cubic Co9S8 in No. 225, Mn-on-Co substitution (MnCo) (6-fold site), 1 in 18 by LDA (remark: doubtful: it includes the strain energy of another functional's geometry) → substitution energy E_sub 0.08 eV